crystal & space group & case & theory & remark & result & expt. \\
\hline
Be2 La2 O5 & C2/c, no. 15 & v_O (q = 0) defect (site 3 of 4), vs. pure elements, 36 atoms/cell & r²SCAN+D3(BJ)-ATM & - & formation energy 7.06 eV & - \\
(110) Rh8 Ta1 surface & I4/mmm, no. 139 & slab thickness = 11.4 Å & DFT (PBEsol) & - & work function 4.94 eV & - \\
As4 Ga3 In3 Sb2 & Pmm2, no. 25 & - & hybrid DFT (HSE06) & - & theoretical widest gap near the Fermi level 0.287 eV; theoretical gap between filled and empty levels 0.287 eV & - \\
Al1 As4 Ga2 In1 & C2/m, no. 12 & Cuᵢ (q = 0) defect, vs. pure elements, 32 atoms/cell & DFT (r2SCAN) & - & formation energy -0.25 eV & - \\
Ti1 V5 & C2/m, no. 12 & Sc_Ti defect, 1-in-4 replacement & PET-OMAD-S (machine-learned potential) & - & substitution energy 0.86 eV & - \\
Al3 Nb1 Pt12 & P4/mmm, no. 123 & - & DFT (r2SCAN) & - & lattice constant a 3.918 Å; lattice constant c 15.61 Å & - \\
(100) As4 Be1 Ge2 Zn1 surface & I-4, no. 82 & slab thickness = 11.0 Å & hybrid DFT (HSE06) & - & electron affinity 4.15 eV & - \\
B2 Ta3 & P4/mbm, no. 127 & Cl_B defect, 1-in-12 replacement & DFT (r2SCAN) & - & lattice constant a 6.223 Å; lattice constant c 3.312 Å; mean distance from the doped site to its nearest neighbour 2.452 Å; change in volume per atom 2.073 % & - \\
In₂S₃ (diindium trisulfide) & R-3c, no. 167 & (10-10) face, slab thickness = 3.8 Å & hybrid DFT (HSE06) & - & theoretical band gap 2.96 eV & bulk In2S3 (β, I41/amd): band gap 2.1 eV (indirect) \\
Co1 Ni2 Sn4 & R-3m, no. 166 & - & revTPSS & doubtful: it includes the strain energy of another functional's geometry & formation energy -0.22 eV per atom & - \\
(001) Cu1 Sc1 Se2 surface & C2/m, no. 12 & slab thickness = 11.7 Å & DFT (PBEsol) & - & electron affinity 3.92 eV & - \\
(100) Cd5 S1 Se4 surface & I-4, no. 82 & slab thickness = 4.8 Å & DFT (r2SCAN) & - & surface energy 0.56 J/m² & - \\
(101) Ag1 Ca5 Pd4 surface & P4/mmm, no. 123 & slab thickness = 3.4 Å & r²SCAN+SOC & - & work function 3.05 eV & - \\
Cu3 Ge4 Pt1 Sr2 & C222, no. 21 & - & SOGGA & - & density of states within about 0.4 eV of the Fermi level 0.443 states/eV per atom & - \\
GeS & P3m1 & - & rev-vdW-DF2 & - & theoretical band gap 0.20 eV & GeS (phase not stated): band gap 1.65 eV (indirect, bulk) \\
Ag1 In1 S5 Zn3 & P1, no. 1 & Bi_S defect (site 2 of 10), 1-in-20 replacement & vdW-DF2 & doubtful & theoretical widest gap near the Fermi level 0.214 eV & - \\
(100) Pt1 Rh2 Ru1 surface & I4/mmm, no. 139 & slab thickness = 3.8 Å & HISS+SOC & - & theoretical band gap 0.00 eV & - \\
CaGeO₃ (calcium metagermanate) & R-3, no. 148 & (11-20) face, slab thickness = 10.3 Å & DFT-LDA & - & ionization potential 6.24 eV & - \\
Bi1 La3 Sb3 Y1 & Amm2, no. 38 & - & DFT (r2SCAN) & - & mean distance from Bi to its 6 nearest neighbours 3.270 Å & - \\
HfVO4 & P2/c & (010) surface, 15.3 Å film & DFT (r2SCAN) & - & electron affinity 5.51 eV & - \\
In1 N7 Sc6 & R-3, no. 148 & Hᵢ (q = 0) defect, vs. pure elements, 28 atoms/cell & hybrid DFT (HSE06) & doubtful: it includes the strain energy of another functional's geometry & formation energy 1.66 eV & - \\
CdZnGeO4 & Imma & Sb substituting for Zn, 1 in 4 & hybrid DFT (HSE06) & - & theoretical widest gap near the Fermi level 1.608 eV; theoretical gap between filled and empty levels 0.000 eV & - \\
Ag1 Al2 Cu2 & P4/mbm, no. 127 & - & r²SCAN+D4 & - & density of states within about 0.4 eV of the Fermi level 0.234 states/eV per atom & - \\
CaMnC2O6 & R-3 & La substituting for Ca, 1 in 4 & mBEEF & - & net spin moment of the cell 19 μB; largest spin moment on one atom 4.539 μB & - \\